Simulation summary

According to TPSS, a neutral H interstitial in W2B [I4/mcm] (24-atom cell) has a density of states within about 0.4 eV of the Fermi level of 0.520 states/eV per atom.
According to vdW-DF-cx, arsenic replacing selenium (As_Se) (next to 3 Nb) in VNbSe2S2 [P3m1] (substituted fraction x = 1/8) has a density of states within about 0.4 eV of the Fermi level of 0.612 states/eV per atom, a spin polarisation near the Fermi level of 14.19 % and a largest spin moment on one atom of 0.798 μB.
According to PBE+D3(BJ), hydrogen replacing oxygen (H_O) in α-tin monoxide (biaxial ε_∥ = -0.75% on (001), 5% H) has a density of states within about 0.4 eV of the Fermi level of 0.075 states/eV per atom.
According to LDA, As substituting for Te (site 3 of 5) in Ge2InSbTe5 [P3m1] (1 in 20) has a density of states within about 0.4 eV of the Fermi level of 0.305 states/eV per atom.
According to PBE, a neutral phosphorus vacancy defect (Vac_P) in NaCl-type scandium phosphide (cell size N_atoms = 32) has a density of states within about 0.4 eV of the Fermi level of 0.250 states/eV per atom.
According to PBEsol, Cs3K [Fm-3m] has a density of states within about 0.4 eV of the Fermi level of 1.070 states/eV per atom and an energy of mixing from Cs and K in the Im-3m structure of 2.560 meV/atom.
According to r²SCAN, In2Ga4P3Sb3 [Pmm2] has a density of states within about 0.4 eV of the Fermi level of 0.027 states/eV per atom.
At the PBEsol level, Ru3Cu4Al3 [Pm] shows a density of states within about 0.4 eV of the Fermi level of 0.566 states/eV per atom.
According to r²SCAN, aluminum replacing gallium (Al_Ga) in Ag3Ga [Pm-3m] (substituted fraction x = 1/8) (remark: doubtful) has a density of states within about 0.4 eV of the Fermi level of 0.340 states/eV per atom.
At the LDA level, Si2CGe [P6_3mc] shows a density of states within about 0.4 eV of the Fermi level of 0.197 states/eV per atom.
According to TPSS, cobalt replacing iron (Co_Fe) in FePtNi [P3m1] (biaxial ε_∥ = -1% on (0001), 25% Co) has a density of states within about 0.4 eV of the Fermi level of 0.874 states/eV per atom, a spin polarisation near the Fermi level of -60.89 %, a net spin moment of the cell of 14.4 μB and a largest spin moment on one atom of 3.022 μB.
At the PBEsol level, sulfur replacing phosphorus (S_P) in Ga2NP [P3m1] (biaxial ε_∥ = -4.5% on (0001), 25% S) shows a density of states within about 0.4 eV of the Fermi level of 0.145 states/eV per atom.